{"formula": "ZrSe2Cl2", "sg": "C2/m", "xc": "PET-OMAD-S+D3(BJ) (machine-learned potential)", "lowest optical-branch frequency at the BZ center (negative for an imaginary mode) [cm⁻¹]": 73.44}
{"formula": "AlPd₅Hf", "sg": "P4/mmm", "case": "neutral Al antisite on the Pd site (11-fold site), 56-atom supercell, elemental reference states", "xc": "optB88-vdW", "remark": "doubtful: it includes the strain energy of another functional's geometry", "formation enthalpy [eV]": 0.31}
{"formula": "MnCuTlSe₂", "sg": "I4̄m2", "case": "neutral Se vacancy, 25 atoms per supercell", "xc": "r2SCAN meta-GGA", "remark": "not the ground state", "cell spin magnetic moment [μB]": 25, "largest on-site spin moment [μB]": 4.456}
{"formula": "Rb2SnTe5", "sg": "Fmmm", "case": "Sb substituting for Te (6-fold site), 1 in 20", "xc": "r2SCAN meta-GGA", "remark": "doubtful: the k-mesh, or the interpolation on it, may be too coarse", "lattice parameter along the a axis [Å]": 12.36, "cell parameter along the b axis [Å]": 12.73}